Compound & Space group & Case & Theory & Remark & Result \\
\hline
Si2Cl6 adsorbed on the bare (110) facet of Ta & - & not dissociated, surface concentration 0.81E14 cm-2 & r2SCAN+rVV10 & this method missed its lab check; at best metastable, as a reacted form is lower in r2SCAN+rVV10 & ΔE_ads (negative means binding) -0.61 eV \\
SiH3Cl(ads) on IrSi(011) (b < a < c setting) with outermost Si layer & - & - & rev-vdW-DF2 & this method missed its lab check on binding energies; some starts fell apart, so it may be short-lived & adsorption Gibbs free energy ΔG_ads(T, p) at T = 200 °C and p = 10 Pa, harmonic approximation 0.69 eV; adsorption Gibbs free energy ΔG_ads(T, p) at T = 300 °C and p = 10 Pa, harmonic approximation 0.90 eV; adsorption Gibbs free energy ΔG_ads(T, p) at T = 400 °C and p = 10 Pa, harmonic approximation 1.11 eV \\
a-SiO2 slab with 4.1 surface OH per nm² & - & reaction O-H* + HfCpCl3 → O-Hf(C5H5)Cl2* + HCl (HfCpCl3 = trichloro(cyclopentadienyl)hafnium) at a full inhibitor layer of acetic acid (bound by AcOH + OH* → C2H3O2* + H2O; 3.4 per nm²), less one molecule per cell,, surface cell area 1.45 nm², p = 10 Pa & transition-state theory on r2SCAN+rVV10 & not checked against measurements; one patch of a glass that a learned potential made; the slab has a lower form; with estimated vibrations & log10(r_net / s⁻¹) per site at 150 °C, competing reactions neglected 2.1; log10(r_net / s⁻¹) per site at 250 °C, competing reactions neglected 1.5; log10(r_net / s⁻¹) per site at 350 °C, competing reactions neglected 1.2 \\
MgO & Fm-3m & Na incorporated on the Mg sublattice & hybrid DFT (HSE06) & the host's gap may be too narrow; not checked against measurements & (0/-1) defect level above the top of the valence band 0.31 eV; (0/-1) defect level below the bottom of the conduction band 6.23 eV \\
amorphous indium gallium zinc oxide with an atomic ratio of In:Ga:Zn = 2:2:1 & - & In atom (bonded to 6 O; to 5 O without the defect; 3.78 Å from the defect) at interstitial H (charge +1; as a hydroxyl; nearest metals Ga at 2.4 Å, In at 2.6 Å, In at 2.7 Å, In at 3.0 Å and Ga at 3.3 Å) & LAK on r2SCAN geometries & such values missed their lab check, which had only other elements; a learned potential made the glass; includes a lasting rearrangement of the glass & QCC C_Q for In-115 -244 MHz \\
wurtzite-structure GaN with 16.7% of its cation sites occupied by Er & - & 0 GPa, Ga40Er8N48 quasirandom supercell, single configuration & DFT-LDA & the same calculation in r2SCAN+rVV10 missed its lab check & ε_∞ perpendicular to c 6.07; high-frequency dielectric constant parallel to the c axis 6.20 \\
Cu(111) (clean surface) & - & intact adsorbed CN, areal coverage of 1.14 per square nanometer & r2SCAN on r2SCAN+rVV10 geometries & - & surface work function in the presence of the adsorbate 5.57 eV \\
LaPtGe & I41md & r2SCAN-optimized geometry & HSE06 + Boltzmann transport with a constant mean free path & the same calculation in r2SCAN missed its lab check & ordinary low-field Hall coefficient R_H for B ∥ a at 295 K (negative for electrons) 3.41 ×10⁻¹⁰ m³/C; ordinary Hall resistivity per unit field ρ_H/B at 295 K for weak B along c (negative for electron-like conduction) 0.140 ×10⁻¹⁰ m³/C; ordinary Hall effect (OHE) coefficient averaged over orientations at 295 K (weak field, negative for electrons) 2.32 ×10⁻¹⁰ m³/C \\
PI(g) + e⁻ → P⁻(g) + I(g) & - & - & CCSD(T)//ωB97X-D3(BJ) & not checked against measurements & E_th (thermochemical, 0 K) 1.33 eV \\
gas-phase dissociation SiH2(NsBu2) → SiH(NsBu2) + H & - & - & B2GP-PLYP-D3(BJ)//ωB97X-D3(BJ) & not checked against measurements & bond strength (BDE, 0 K) 2.12 eV \\
w-Al0.75Sc0.25N with Ca at 12.5% of the metal sites and charge-balancing vacancies at 4.17% of the N sites & - & cell relaxed to zero stress, single Al30Sc12Ca6N46 SQS, all units switched together via the layered hexagonal phase & r2SCAN+rVV10 & this method missed its lab check; includes an atom's hop to another site; real films switch at far lower fields & E_c (intrinsic, max. path slope, forward) 15.4 MV/cm; theoretical intrinsic coercivity from the steepest slope of the polarization-reversal path, backward 11.9 MV/cm \\
otherwise H-covered Si(110) & - & band of the bend of SiH bonded to three Si (mixed with the bend of SiH bonded to Ge and two Si; one mode per cell) at the reacting site before the step SiH2Cl2(g) → SiHCl2* + H* (at two bonded surface atoms (bare Ge and bare Ge)), 1.3 nm² cell & r2SCAN+rVV10 & - & harmonic vibrational frequency 638 cm-1 \\
t-Hf0.5Zr0.5O2:La (P42/nmc) with 12.5% La on the cation sublattice and 3.12% charge-compensating V_O on the O sublattice & - & epitaxially strained to the (001) plane of the polar phase at 0% biaxial strain, in its own lowest-energy orientation, single Hf14Zr14La4O62 SQS & DFT (r2SCAN) & the same calculation in r2SCAN+rVV10 missed its lab check; the tetragonal cell is distorted, and is tetragonal only on average & mean static relative permittivity at constant strain 30.3; out-of-plane static dielectric constant (constant strain, c axis in plane) 31.2; lowest principal static dielectric constant at constant strain 27.8; intermediate principal component of the static permittivity tensor (clamped) 30.7; ε_max^S (static, largest principal value) 32.3 \\
molybdenum adatom on aluminum (100) & - & - & transition-state theory on PBEsol & the same calculation in r2SCAN+rVV10 missed its lab check on barriers; the adatom is metastable, as it's lower once it enters or rearranges the surface; functionals disagree on its spin; the prefactor is assumed, and may be tenfold off & atomic exchange rate per path, adatom with surface atom, at 25 °C 1.4e+11 s⁻¹; atomic exchange rate per path, adatom with surface atom, at 100 °C 3.8e+11 s⁻¹ \\
Li_i in amorphous MgAl2O4 & - & q = +1 e, averaged over the simulation cells & DD-PBE0 on r2SCAN geometries & not checked against measurements; a learned potential made the glass & energy barrier to migrate 10 Å from the most stable site 1.64 eV \\
wurtzite GaN & - & vacancy–Fe complex (Va_N–Fe_Ga), charge 0, spin 2, about Cs symmetry, nucleus: N with 3 Ga at 1.92 to 1.95 Å and 1 Fe at 1.99 Å, 1.99 Å from the atom with the most spin & DD-PBE0 on HSE06 geometries & - & isotropic part of the nitrogen-14 hyperfine tensor 2.85 MHz; axial part b of the ¹⁴N hyperfine interaction (A∥ = a_iso + 2b) 0.50 MHz; ¹⁴N quadrupole coupling constant e²qQ/h -0.95 MHz; net unpaired spin inside the atomic Voronoi polyhedron 0.093 electrons \\
reaction Ru(Cp)* + O* → Ru* + cyclo[CH(O)CHCHCHCH]* on Ru(0001) & - & - & r2SCAN+rVV10//rev-vdW-DF2 & this method puts whole depositions too far uphill & energy change of the surface reaction, each species adsorbed on its own 1.56 eV \\
wurtzite ZnO & - & Ga incorporated on the Zn sublattice & DD-RSH-CAM & - & nearest-neighbour distance d_NN of Ga (neighbour: O), charge +1 1.85 Å; Ga off-site displacement, q = +1 0.01 Å \\
elementary step CH3NH2* + * → CH2NH2* + H* on NiSi2(111) with Si termination & - & - & r2SCAN+rVV10//rev-vdW-DF2 & not checked against measurements & energy change of the surface reaction, each species adsorbed on its own 0.27 eV \\
In-Zn-O in the amorphous phase (In:Zn at. ratio 2:1) & - & H atom (neighbours Zn at 1.72 Å (which has 4 O); nearest O at 2.31 and 2.35 Å) with the most spin in its sphere at interstitial H (charge 0; as H on metal; nearest metals Zn at 1.7 Å, Zn at 2.4 Å, In at 2.8 Å, In at 3.1 Å and Zn at 3.2 Å) & HSE06 on r2SCAN geometries & a learned potential made the glass; the structure isn't a minimum in HSE06; this form is never the stable one in HSE06 & ¹H isotropic hyperfine coupling constant 1020 MHz; A_min(¹H) (hyperfine principal value of smallest magnitude) 1019 MHz; intermediate-magnitude principal value of the ¹H hyperfine tensor 1020 MHz; largest-magnitude eigenvalue of the ¹H hyperfine matrix 1021 MHz \\
Hf(OMe)4 adsorbed on bare Mo(110) & - & not dissociated, surface concentration 0.89E14 cm-2 & rev-vdW-DF2 & the same calculation in r2SCAN+rVV10 missed its lab check; counts from the monomer, though the vapour can be largely dimers & ΔE_ads (negative means binding) -2.88 eV \\
SiH3(NEt2) adsorbed on bare α-Al2O3(0001) & - & coverage 0.73 per nm², reacted: split into SiC4H12N (on Al and O) and H (on Al), 1 Si-H bond opened & ωB97M-V//r2SCAN+rVV10 & not checked against measurements; other products may be lower & ΔE_ads, reactive, from the gas phase (exothermic < 0) -2.72 eV \\
sinoite (Si2N2O) & - & H–H complex (H_i–H_i), charge +1, spin 1/2, about C1 symmetry, nucleus: O with 2 Si at 1.62 to 1.63 Å, 2.22 Å from the atom with the most spin & r2SCAN on HSE06 geometries & this charge is never the stable one & e²qQ/h for ¹⁷O -5.02 MHz; net unpaired spin inside the atomic Voronoi polyhedron 0.044 electrons \\
CCCCC(ads) on CoSi2(111) with Si termination & - & - & rev-vdW-DF2 & the surface itself rearranges & net QTAIM charge on the adsorbate -4.25 e; ΔΦ (after minus before adsorption) at one adsorbate per 1.12 nm² -0.18 eV; highest unscaled harmonic adsorbate frequency ω_max 1315 cm-1 \\